Simulation summary

crystal; space group; system; functional; remark; result
Ru2GaB; C2/c; -; r2SCAN+SOC; -; electronic DOS in a window of about ±0.4 eV centered on the Fermi energy 0.394 states/eV per atom
LaIrCoSi2; I-4m2, tetragonal; neutral cobalt-site vacancy, supercell size: 25 atoms; hybrid DFT (HSE06); -; electronic DOS in a window of about ±0.4 eV centered on the Fermi energy 0.312 states/eV per atom
SrRh2P2; I4/mmm, tetragonal; -; v2-sregTM; -; electronic DOS in a window of about ±0.4 eV centered on the Fermi energy 0.657 states/eV per atom
MgRh2Si; P4/mmm, tetragonal; mercury substituting for magnesium, substitution level 1/8; DFT-PBEsol; -; electronic DOS in a window of about ±0.4 eV centered on the Fermi energy 0.308 states/eV per atom
YFeGe; I4/mmm, tetragonal; -; DFT-PBEsol; -; "electronic DOS in a window of about ±0.4 eV centered on the Fermi energy 0.706 states/eV per atom; spin polarisation near the Fermi level -17.08 %; largest local magnetic moment (spin contribution) 0.385 μ_B"
MoB; Pnma, orthorhombic; -; optB88-vdW; -; electronic DOS in a window of about ±0.4 eV centered on the Fermi energy 0.548 states/eV per atom
SrCu3Ge2; P63/mmc, hexagonal; nickel substituting for copper (7-fold site), substitution level 1/18; rev-vdW-DF2; -; electronic DOS in a window of about ±0.4 eV centered on the Fermi energy 0.391 states/eV per atom
ZrCuSn; P31m, trigonal; neutral copper on the tin site (3-fold site), supercell size: 27 atoms; hybrid DFT (HSE06); -; electronic DOS in a window of about ±0.4 eV centered on the Fermi energy 0.364 states/eV per atom
Y6P3TeSe2; P-1; -; DFT (LDA); -; electronic DOS in a window of about ±0.4 eV centered on the Fermi energy 0.331 states/eV per atom
BaRh3Ge2; P6/mmm; -; DFT (r2SCAN); -; electronic DOS in a window of about ±0.4 eV centered on the Fermi energy 0.342 states/eV per atom
PdNb2S6; C2/m, monoclinic; tungsten substituting for niobium, substitution level 1/6; TM; -; electronic DOS in a window of about ±0.4 eV centered on the Fermi energy 0.180 states/eV per atom
Pd3Au4Bi; I4/mmm, tetragonal; silver substituting for palladium (next to 8 Au and 4 Pd), substitution level 1/15; DFT-PBEsol; -; electronic DOS in a window of about ±0.4 eV centered on the Fermi energy 0.439 states/eV per atom
SrTiVO5; C2/c, monoclinic; rubidium substituting for strontium, substitution level 1/4; DFT (r2SCAN); doubtful: the cells may differ in a second way, such as a distortion that only some of them made, so their differences needn't come from the stated change; "electronic DOS in a window of about ±0.4 eV centered on the Fermi energy 0.140 states/eV per atom; spin polarisation near the Fermi level 91.36 %; largest local magnetic moment (spin contribution) 0.987 μ_B"
Ba3SrAg; Pm-3m, cubic; palladium substituting for silver, x_Pd = 25%; hybrid DFT (HSE06); -; electronic DOS in a window of about ±0.4 eV centered on the Fermi energy 0.888 states/eV per atom
Rh3Bi2S2; I213, cubic; neutral bismuth interstitial, supercell size: 28 atoms; DFT-PBEsol; -; electronic DOS in a window of about ±0.4 eV centered on the Fermi energy 0.509 states/eV per atom
AuAgIn; I4mm; neutral In vacancy, 27-atom cell; hybrid DFT (HSE06); -; electronic DOS in a window of about ±0.4 eV centered on the Fermi energy 0.281 states/eV per atom
Ti2RuAl3; P63/mmc, hexagonal; neutral hydrogen interstitial, supercell size: 36 atoms; DFT-PBEsol; -; electronic DOS in a window of about ±0.4 eV centered on the Fermi energy 0.904 states/eV per atom
Ti3Hf2C2N3; Imm2, orthorhombic; neutral hafnium on the titanium site (site 1 of 3), supercell size: 50 atoms; DFT (r2SCAN); -; electronic DOS in a window of about ±0.4 eV centered on the Fermi energy 0.327 states/eV per atom
Ti3NiGe2Si2; Pm, monoclinic; molybdenum substituting for titanium (6-fold site), substitution level 1/12; HISS; -; electronic DOS in a window of about ±0.4 eV centered on the Fermi energy 0.352 states/eV per atom
Sc3RuAg2; P4/mmm, tetragonal; -; HISS; -; electronic DOS in a window of about ±0.4 eV centered on the Fermi energy 0.462 states/eV per atom
Mg5Rh6Bi; C2/m, monoclinic; -; hybrid DFT (HSE06); -; electronic DOS in a window of about ±0.4 eV centered on the Fermi energy 0.277 states/eV per atom
WRu3Ge4; R3, rhombohedral; neutral germanium on the tungsten site, supercell size: 32 atoms; hybrid DFT (HSE06); -; electronic DOS in a window of about ±0.4 eV centered on the Fermi energy 0.359 states/eV per atom
V6CoPd; Pm-3, cubic; -; mBEEF; -; electronic DOS in a window of about ±0.4 eV centered on the Fermi energy 1.205 states/eV per atom
BaSrZn2Sn2; P-3m1, trigonal; -; DFT-PBEsol; -; electronic DOS in a window of about ±0.4 eV centered on the Fermi energy 0.334 states/eV per atom
BaCa3Al8; Cm; neutral Al vacancy (site 1 of 6), 36-atom cell; HISS; -; electronic DOS in a window of about ±0.4 eV centered on the Fermi energy 0.402 states/eV per atom
La2Rh3GaSi4; P-4m2, tetragonal; neutral silicon-site vacancy (site 1 of 3), supercell size: 30 atoms; hybrid DFT (HSE06); -; electronic DOS in a window of about ±0.4 eV centered on the Fermi energy 0.420 states/eV per atom
Hf5TiC6; P-3m1; neutral C vacancy (site 3 of 3), 36-atom cell; DFT (r2SCAN); -; electronic DOS in a window of about ±0.4 eV centered on the Fermi energy 0.121 states/eV per atom
FeCo2NiSe6; R3; neutral Ni-on-Co antisite (site 1 of 2), 30-atom cell; DFT (r2SCAN); -; electronic DOS in a window of about ±0.4 eV centered on the Fermi energy 0.577 states/eV per atom
filled skutterudite BaRu4Sb12; -; osmium substituting for ruthenium, substitution level 1/8; hybrid DFT (HSE06); -; electronic DOS in a window of about ±0.4 eV centered on the Fermi energy 0.498 states/eV per atom
LaPt2Ga; Pnma, orthorhombic; -; r2SCAN+SOC; -; electronic DOS in a window of about ±0.4 eV centered on the Fermi energy 0.494 states/eV per atom
Ta3WCo8; P3m1, trigonal; titanium substituting for tantalum (next to 12 Co, 1 Ta and 3 W), substitution level 1/9; hybrid DFT (HSE06); -; electronic DOS in a window of about ±0.4 eV centered on the Fermi energy 0.691 states/eV per atom
Heusler FeCo2Ge; -; -; DFT (r2SCAN); -; "electronic DOS in a window of about ±0.4 eV centered on the Fermi energy 0.242 states/eV per atom; spin polarisation near the Fermi level 23.80 %; largest local magnetic moment (spin contribution) 3.142 μ_B"